First-principles data

NaTiSbO5 [C2/c] was studied in r2SCAN meta-GGA, where its nearest-neighbour bond length d(Ti–O) equals 1.81 Å, its nearest-neighbour bond length d(Sb–O) equals 1.95 Å and its nearest-neighbour bond length d(Na–O) equals 2.30 Å.